Simulation summary

chalcopyrite AgGaTe$_2$, substitutional Au impurity at the Ag site (AuAg), 1 in 8
functional: DFT (r2SCAN)
substitution energy: 0.32 eV

AsAu$_2$O$_8$P (space group C2)
functional: PBEsol+D3(BJ)
mean electron effective mass: 2.79 m_e

AgAsGeO$_5$ (space group C2/c), neutral missing O atom (VO) (site 2 of 3), 32-atom cell, from the pure elements
functional: hybrid DFT (HSE06)
remark: doubtful: it includes the strain energy of another functional's geometry
formation energy: 1.97 eV

CdHg2STe2 (space group Imm2), (100) surface, 11.2 Å film
functional: DFT (PBEsol)
electron affinity: 4.59 eV

MgPb2S3 (space group Immm), (010) surface, 11.5 Å film
functional: DFT (PBEsol)
ionization energy: 4.19 eV

AlGa$_3$PSb$_3$(11$\bar{2}$0) (space group P3m1), 4.2 Å film
functional: SevenNet-l3i5 (machine-learned potential)
surface energy: 0.39 J/m2

SrCa3Pt2Cu2Al8 (space group Cm)
functional: DFT (PBEsol)
volume: 19.6 Å³/atom

As$_2$In$_8$P$_5$Sb (space group Amm2), neutral P on the In site (PIn) (site 4 of 4), 32-atom cell, from the pure elements
functional: PET-MAD-S 1.6 (machine-learned potential)
formation energy: 2.71 eV

Y$_3$Ru$_3$Ga$_8$ intermetallic (space group C2/m)
functional: hybrid DFT (HSE06)
density of states within about 0.4 eV of the Fermi level: 0.385 states/eV per atom

Mo$_2$STe$_3$ (space group C2/m), ultrathin sheet, 4 layers
functional: HISS+SOC
electron affinity: 3.73 eV

Hf$_3$Se$_4$Te$_2$ (space group C2/m), neutral missing Hf atom (VHf) (next to 3 Se and 3 Te), 27-atom cell
functional: HSE06+D3(BJ)
computed widest gap near the Fermi level: 1.140 eV
computed gap between filled and empty levels: 1.140 eV

Zr5N2 (space group P-1), neutral O interstitial, 28-atom cell
functional: optB86b-vdW
density of states within about 0.4 eV of the Fermi level: 0.678 states/eV per atom

MgCdZnSe3 (space group P3m1), neutral Mg vacancy (site 2 of 2), 48-atom cell, from the pure elements
functional: PET-OMat-S+D3(BJ) (machine-learned potential)
formation energy: 4.25 eV

NbRu$_2$NiAl$_2$ intermetallic (space group Amm2), substitutional Ga impurity at the Al site (GaAl) (next to 4 Al, 2 Nb, 4 Ni and 4 Ru), 25% Ga
functional: DFT (r2SCAN)
density of states within about 0.4 eV of the Fermi level: 0.533 states/eV per atom

La$_9$CoNi$_2$Bi$_3$ intermetallic (space group P$\bar{3}$m1)
functional: MACE-MPA-0 (machine-learned potential)
formation energy: -0.49 eV/atom

MnNi$_5$ intermetallic (space group Cmmm), (010) surface, 10.5 Å film
functional: DFT (PBEsol)
work function: 4.92 eV